{"formula": "AgIrSbO₆", "sg": "P3̄1c, #163", "xc": "r2SCAN", "elastic shear modulus [GPa]": 29.8, "tensile modulus [GPa]": 80.4, "Poisson's ratio": 0.35, "calculated density [g/cm3]": 7.54, "bulk modulus under hydrostatic loading [GPa]": 66.8, "universal anisotropy index A^U": 4.0}
{"formula": "Ba₂FeInO₅", "sg": "Cmc2₁, #36", "xc": "r2SCAN+U", "elastic shear modulus [GPa]": 33.8, "tensile modulus [GPa]": 89.2, "Poisson's ratio": 0.32, "calculated density [g/cm3]": 6.08, "bulk modulus under hydrostatic loading [GPa]": 80.1, "universal anisotropy index A^U": 1.8}
{"formula": "CuInTiS₃", "sg": "P2₁/m, #11", "xc": "r2SCAN", "elastic shear modulus [GPa]": 22.3, "tensile modulus [GPa]": 56.1, "Poisson's ratio": 0.26, "calculated density [g/cm3]": 4.42, "bulk modulus under hydrostatic loading [GPa]": 35.3, "universal anisotropy index A^U": 2.0}
{"formula": "chlorobenzoic acid", "sg": "P1̄, #2", "xc": "r2SCAN+rVV10", "elastic shear modulus [GPa]": 6.2, "tensile modulus [GPa]": 16.2, "Poisson's ratio": 0.31, "calculated density [g/cm3]": 1.67, "bulk modulus under hydrostatic loading [GPa]": 12.4, "universal anisotropy index A^U": 5.2}